With HSE06@PBE, we obtain for a two-dimensional structure of rhombohedral BiSbSeTe2 in R3m (2 monolayers) (remark: doubtful) an electron affinity of 4.42 eV.

Calculations on orthorhombic Ta2O5(010) surface in Pmmn (13.1 Å thick layer) with PBE yield an electron affinity of 4.53 eV. As measured, Ta2O5 (phase not stated) has an electron affinity of 3.3 eV.

Calculations on rhombohedral MgSiN2(11-20) surface in R3m (6.2 Å thick layer) with PBE+D3(BJ) yield an electron affinity of 3.28 eV.

Calculations on a sheet of InGaSSe in Cm (1 layer) with vdW-DF2 (remark: doubtful) yield an electron affinity of 4.39 eV.

With PBEsol, we obtain for chalcopyrite InCuTe2(110) surface (8.9 Å thick layer) an electron affinity of 4.10 eV.

With LDA, we obtain for a two-dimensional structure of monoclinic Ga4Se3S in Cm (4 monolayers) (remark: doubtful) an electron affinity of 4.09 eV.

Calculations on the (11-20) surface of Ga3AsSb2 in P3m1 (4.3 Å film) with PBE yield an electron affinity of 3.87 eV.

Calculations on a sheet of MgBrI in P3m1 (2 layers) with LDA yield an electron affinity of 3.03 eV.

With PBEsol, we obtain for tetragonal SnPb4Se5(110) surface in I4/mmm (9.1 Å thick layer) an electron affinity of 3.76 eV.

With HSE06@PBE, we obtain for tetragonal ZnCd2S2Se(100) surface in I-4m2 (8.1 Å thick layer) an electron affinity of 3.96 eV.

With PBEsol, we obtain for the (100) surface of Rb2S3 in Cmc21 (11.0 Å film) an electron affinity of 3.14 eV.

Calculations on Si(001) surface (hydrogen-terminated film, 4.1 Å thick) with PBE yield an electron affinity of 3.36 eV.